Simulation summary

Calculations on the recoil ejection of Cl from the surface of initially clean Pt(111) with 1.2 Cl atoms added per nm² (0.80 nm² slab at 0 K, outermost Cl launched along the outward normal, 3 bonds to substrate Pt) with r2SCAN molecular dynamics (remark: this method missed its lab check on differences between elements' cohesive energies; r2SCAN probably overstates the slab's magnetism) yield a threshold recoil energy of 2.95 eV and a ratio of the threshold recoil energy to the frozen-atom removal energy of 1.01.

With r2SCAN molecular dynamics, we obtain for the recoil ejection of HfBr from the surface of hydroxylated monoclinic HfO2(-111), with 2.3 terminal OH and 2.3 bridging OH per nm², then modified (OH replaced by Br: 3.1 per nm²) (kick along the outward normal to the group HfBr as a whole with ligands that it shared with its neighbours, which has 5 Hf-O, 1 Hf-Br and 1 Br-Hf bonds to the surface and whose Hf lies 2.05 Å below the highest atom, 1.31 nm² cell at 0 K) (remark: not checked against measurements; may be off, as the trajectory didn't conserve energy well; it passes close to another atom; a weaker kick sends it skimming sideways, and might free it in the end; the threshold for a recoil of one of its atoms alone could be quite different) a threshold recoil energy (at which the Hf leaves as HfBr2O) of 22.8 eV.

With r2SCAN molecular dynamics, we obtain for the recoil ejection of ZnCl from the surface of wz-ZnO(101̄0) surface, modified from bare by replacing O with 2 Cl (1.5 nm⁻²) (kick along the outward surface normal applied to ZnCl as a unit, bridging ligands included, 2 Zn-O, 1 Zn-Cl and 2 Cl-Zn surface bonds, Zn 2.85 Å beneath the topmost atom, 1.34 nm² supercell, T = 0 K) (remark: not checked against measurements; it probably has to squeeze past another atom; the threshold for a recoil of one of its atoms alone could be quite different) a threshold recoil energy (at which the Zn leaves as ZnCl2) of 6.31 eV.

Calculations on the recoil ejection of S from the surface of initially clean Cu(110) with 5.6 S atoms added per nm² (0.72 nm² slab at 0 K, outermost S launched along the outward normal, 5 bonds to substrate Cu) with r2SCAN molecular dynamics (remark: this method missed its lab check on differences between elements' cohesive energies) yield a threshold recoil energy of 5.20 eV and a ratio of the threshold recoil energy to the frozen-atom removal energy of 1.04.

Calculations on the recoil ejection of H from the surface of β-Si₃N₄(0001) with 6.0 nm⁻² surface Si–H species and 6.0 nm⁻² NH (momentum imparted along the outward normal to H lying 0.37 Å below the uppermost atom and held to the surface by 1 H-N bond, 1.50 nm² surface cell at 0 K) with r2SCAN molecular dynamics (remark: not checked against measurements) yield a threshold recoil energy of 5.09 eV and a ratio of the threshold recoil energy to the frozen-atom removal energy of 1.06.

With r2SCAN molecular dynamics, we obtain for the recoil ejection of GeCl from the surface of Ge(100)-(2×1), with one Cl on each dimer atom (kick 50° from the outward normal at a random open azimuth to the group GeCl as a whole, which has 3 Ge-Ge bonds to the surface and whose Ge lies 2.03 Å below the highest atom, 1.28 nm² cell at 0 K) (remark: this method missed its lab check on differences between elements' cohesive energies; it passes close to another atom; a weaker kick sends it skimming sideways, and might free it in the end; the threshold for a recoil of one of its atoms alone could be quite different) a threshold recoil energy of 9.98 eV and a ratio of the threshold recoil energy to the frozen-atom removal energy of 2.07.

Calculations on the recoil ejection of Mo from the surface of initially clean Mo(100) with 7.6 S atoms added per nm² (outward kick perpendicular to the surface on the Mo atom (9 Mo-Mo plus 4 Mo-S surface bonds, 1.25 Å below the top atom), 0.79 nm² supercell at 0 K) with r2SCAN molecular dynamics (remark: this method missed its lab check on differences between elements' cohesive energies; it probably has to squeeze past another atom) yield a threshold recoil energy of 8.21 eV and a ratio of the threshold recoil energy to the frozen-atom removal energy of 1.21.